Simulation summary

ScZr2Rh9 in No. 123; r²SCAN; atomic volume: 15.1 Å^3/atom
Ca3PdGe3 in No. 63; r²SCAN; electric field gradient Vzz at Pd: 4.84 ×10²¹ V/m²; EFG asymmetry (Pd): 0.45; magnitude of e²qQ/h at the Pd site: 77.3 MHz; Pd NQR frequency ν_NQR (highest line): 22.4 MHz
ZrCoNiAl in No. 216; r²SCAN; logarithmic derivative of the magnetic moment with respect to volume: 0.69; bulk modulus −V(∂P/∂V): 157 GPa
C13H9Cu2IN4 in P21/m; r2SCAN+rVV10; me* (DOS): 1.8 m_e; effective density of states in the conduction band at 300 K: 6.1e+19 cm⁻³; splitting between the lowest and second-lowest conduction bands: 0.00 eV; hole mass: 6.4 m_e; effective hole mass for density of states calculations: 8.7 m_e; 300 K effective density of valence-band states NV: 6.4e+20 cm⁻³
Ti4AlCN2 in No. 194; r²SCAN; Ti 3d PDOS per atom integrated over occupied states: 2.7; Ti 3d-band center vs. EF (occupied states): -3.01 eV; Al 3p PDOS per atom integrated over occupied states: 2.3; Al 3p-band center vs. EF (occupied states): -2.76 eV; C 2p PDOS per atom integrated over occupied states: 3.4; C 2p-band center vs. EF (occupied states): -3.57 eV
ZnTi2Sn2O7 in C2/c; r2SCAN+rVV10; atomic volume: 15.7 Å^3/atom
sapphire (alumina); r2SCAN + spin-orbit coupling; spin splitting of the valence band: 0.00 meV; valence-band spin-splitting coefficient α: 0.00 eV Å; conduction-band spin splitting: 0.00 meV; conduction band spin splitting parameter αc: 0.00 eV Å
Ag2SiS3 in No. 15; r²SCAN; distance to the convex hull: 108 meV per atom; E_coh per atom: 3.58 eV/atom; calculated density: 4.40 g cm⁻³; vs measured: Ag2SiS3 (monoclinic, P21/c): density 4.3988 g/cm³ (calculated from X-ray cell)
MnTaSe4 in No. 10; r2SCAN+rVV10; Mn spin moment magnitude (with SOC): 3.70 μ_B; Ta spin moment magnitude (with SOC): 0.16 μ_B; net spin moment μS from a spin-orbit calculation: 3.79 μB per formula unit
YNiZnGa2 in I-4m2; r²SCAN (remark: metallic, and in good metals electrons carry most of the heat); B/G: 2.73; compressional wave velocity: 4.71 km s⁻¹; transverse sound velocity: 2.34 km s⁻¹; vm: 2.62 km s⁻¹; Debye temperature θD: 304 K; κL,min: 0.79 W m⁻¹ K⁻¹
PdIrTe4 in No. 10, 193Ir nuclear gamma resonance (NGR) spectrum; r2SCAN+rVV10; iridium isomer shift referenced to metallic iridium: -0.54 mm/s
Ba2NdMoO6 in P-1; r2SCAN+U; antiferromagnetic ordering temperature in the absence of 4f moments: 28 K; molecular-field ordering temperature without the contribution of the 4f moments: 51 K; paramagnetic Curie temperature θp with 4f moments omitted: -53 K; magnon bandwidth: 27 meV; maximum magnon velocity: 18 km s⁻¹; smallest spin wave velocity: 2.4 km s⁻¹
Ba3MnRu2O9 in No. 164; r2SCAN+U; O 2p PDOS per atom integrated over occupied states: 5.1; occupied O 2p band centre relative to the VBM: -2.95 eV
KLiO in No. 64; r²SCAN; hole effective mass along the b axis: 2.5 m_e; hole effective mass along the c axis: 2.7 m_e
C15H16INO in No. 2; r2SCAN+rVV10; N 2p PDOS per atom integrated over occupied states: 2.6; occupied N 2p band centre relative to the VBM: -6.32 eV; I 5p PDOS per atom integrated over occupied states: 5.7; occupied I 5p band centre relative to the VBM: -0.19 eV
Na3Cr3SnSe8 in No. 166; HSE; calculated band gap Eg: 0.62 eV
KYb(BH4)4 in No. 15; r²SCAN; K 3p PDOS per atom integrated over occupied states: 6.0; occupied K 3p band centre relative to the VBM: -11.40 eV; Yb 5d PDOS per atom integrated over occupied states: 1.8; occupied Yb 5d band centre relative to the VBM: -2.58 eV; Yb 4f PDOS per atom integrated over occupied states: 13.1; occupied Yb 4f band centre relative to the VBM: -1.30 eV
Nd2CoPtO6 in No. 14; r2SCAN+U; magnitude of the Co spin magnetic moment with spin-orbit coupling, excluding 4f moments: 2.57 μ_B
Mg2Pd4BiSb in No. 166; r²SCAN; ρλ product along the least favorable axis: 13.7 ×10⁻¹⁶ Ω m²
Na4Sn3S8 in No. 15; HSE; calculated band gap Eg: 2.69 eV
Ba2LaAl2Sb4 in No. 12; r2SCAN+rVV10; ħω_p (intraband, unscreened): 2.37 eV; smallest eigenvalue of the unscreened plasma frequency tensor: 1.27 eV; lowest plasmon frequency: 11.48 eV; absorptance averaged over the solar spectrum in the opaque limit: 63 %; visible transmittance T_vis at a film thickness of 10 nm: 38 %; width of the hyperbolic frequency range: 0.13 eV
Fe2CoPtN in P4/mmm; HSE; calculated band gap Eg: 0.00 eV
Rh5Pt6In in No. 65; r²SCAN; Fermi-level DOS including spin-orbit effects: 1.29 per eV per atom
palladium(II) selenide in No. 131; r²SCAN; average Bader charge of Pd: 0.22 e; average Bader charge of Se: -0.22 e